Compound	System	Functional	Mean displacement of the anion sublattice relative to the cation sublattice [Å]	Path-averaged effective charge of an anion [e]
wurtzite polymorph of Al0.75Sc0.25N with As substituting for 4.17 of every 100 anions	stress-free, single Al36Sc12N46As2 special quasirandom structure, collective polarization reversal through the hexagonal-BN-like intermediate	r2SCAN+rVV10	1.084	-2.98